C10H10Cl2N2 (C2/c); r2SCAN+rVV10; shortest H–N distance: 1.03 angstrom; shortest C–H distance: 1.08 angstrom; NN C–C separation: 1.38 angstrom; shortest H–Cl distance: 2.41 angstrom
InPu2Cl6 (P-31m); r2SCAN+rVV10 shifted to the HSE06 gap; long-wavelength refractive index: 2.46; electronic part of the relative permittivity (εel): 6.06; n(589 nm): 2.01; optical anisotropy Δn in the long-wavelength limit: 1.285; optical anisotropy Δn (589 nm): 0.297; E_onset (direct absorption, α = 1/μm): 0.68 eV
Fe5V14O32 (P1); r2SCAN+U; ΔHf: -2.26 eV/atom
BaBi2CoO2(PO4)2 (P2_1/c); r2SCAN+U; magnetic moment: 0.19 μ_B/atom
Mg3Rh2Pd (P4/mmm); r2SCAN; atomic volume: 15.0 A^3/atom
KAgTe (P63/mmc); r2SCAN+rVV10; electron occupation of the 5p subshell per tellurium atom: 5.0; tellurium 5p band centre (filled states only, valence band top at zero): -2.29 eV
Zr3IrPd (Cmcm); r2SCAN; reflectivity at 450 nm: 50 %; reflectivity at 550 nm: 55 %; reflectivity at 633 nm: 62 %; reflectivity at 650 nm: 63 %
Nb2VPd9 (P4/mmm); r2SCAN; atomic volume: 15.2 A^3/atom
LaMnNi2 (R-3m); r2SCAN; ε1 at 633 nm: -2.1; imaginary part of the dielectric function at 633 nm: 21
ordered Cs0.4Na0.6H (C2/m); r2SCAN; ΔE(VB1–VB2): 0.18 eV
β-BaB2O4; r2SCAN; C11: 132 GPa; C12: 68.9 GPa; C13: 27.7 GPa; C33: 55.7 GPa; C44: 2.0 GPa; C14: -4.1 GPa; vs lab value: C11 123.8 GPa (β, single crystal, 298 K), C12 60.3 GPa (β, single crystal, 298 K), C13 49.4 GPa (β, single crystal, 298 K), C33 53.3 GPa (β, single crystal, 298 K), C44 7.8 GPa (β, single crystal, 298 K)
AlP3N3HBr4Cl6 (P-1); r2SCAN+rVV10; electron occupation of the 3p subshell per aluminum atom: 1.0; aluminum 3p band centre (filled states only, valence band top at zero): -2.05 eV; electron occupation of the 3p subshell per phosphorus atom: 1.5; phosphorus 3p band centre (filled states only, valence band top at zero): -6.84 eV; electron occupation of the 2p subshell per nitrogen atom: 4.3; nitrogen 2p band centre (filled states only, valence band top at zero): -4.47 eV
monoclinic AlNbO4; GW (G0W0 from r2SCAN); calculated energy band gap: 5.93 eV
Na2SmSbS4 (P2/m); r2SCAN; ΔHf: -1.43 eV/atom
Ba4As2Cl (R-3m); r2SCAN+rVV10; electron occupation of the 3p subshell per chlorine atom: 5.8; band center ε_3p − EF of occupied Cl states: -6.01 eV
Ba10Ge7O3 (P-6m2); r2SCAN; reflectivity at 450 nm: 35 %; reflectivity at 550 nm: 35 %; reflectivity at 633 nm: 28 %; reflectivity at 650 nm: 28 %
Ca2Mg3Si4 (C2/m); r2SCAN; NN Si–Si separation: 2.36 angstrom; shortest Mg–Si distance: 2.65 angstrom; shortest Ca–Si distance: 3.09 angstrom
HfZrMnRu (P4mm); r2SCAN; avg. Im ε_inter for λ from 800 to 2500 nm: 30
LaRhO3 (Imma); r2SCAN shifted to the HSE06 gap; calculated optical absorption onset relative to Eg: 0.29 eV; E_onset (direct absorption, α = 10/μm): 2.61 eV; direct absorption coefficient at 589 nm: 0.061 per μm; ideal solar conversion efficiency of a 0.5 micron thick PV cell without phonon-assisted absorption: 13.8 %
LaRhCuZn (R3m); r2SCAN; optical absorption per unit volume of a small spherical particle in water between 400 and 700 nm: 17 μm²/μm³; optical absorption per unit volume of a small spherical particle in water between 700 and 1350 nm: 5.8 μm²/μm³
SrCaLaSbO6 (P-1); r2SCAN; shear modulus G: 58.2 GPa; modulus of elasticity in tension: 152 GPa; Poisson's ratio (μ): 0.31; crystallographic density Dx: 5.52 g cm⁻³; K: 131 GPa; AU: 0.43
FrAu3Se2 (P-3m1); r2SCAN + SOC; magnitude of the valence-band spin splitting: 0.00 meV; linear-in-k valence-band spin-splitting parameter: 0.00 eV Å; magnitude of the conduction-band spin splitting: 0.00 meV; spin-splitting coefficient α for conduction electrons: 0.00 eV Å
Y6Mg5Bi (Immm); r2SCAN; bare plasma frequency ωpl: 2.51 eV; rms band velocity at the Fermi level: 3.10 ×10⁵ m/s; ρλ: 25.9 ×10⁻¹⁶ Ω m²; minimum plasma energy ħω_p: 2.02 eV; maximum plasma energy ħω_p: 2.93 eV; ρλ product along the best axis: 19.4 ×10⁻¹⁶ Ω m²
Ag(BF4)F (C2/c); r2SCAN; average Bader volume of Ag: 15.9 Å3; average Bader volume of B: 1.0 Å3; average Bader volume of F: 15.4 Å3